{"compound": "2H-tungsten diselenide", "space_group": "P63/mmc", "system": "substitutional Re on the W site (Re_W), 2H polytype, at the measured lattice, charge +1, atom: Se with 1 Re at 2.51 Å and 2 W at 2.52 Å, 2.5 Å from the defect", "method": "PBEsol ΔSCF on r2SCAN geometries", "remark": "such values missed their lab check, which had only other elements", "binding-energy shift of the Se 3d photoemission peak from its position in the defect-free material [eV]": 0.56}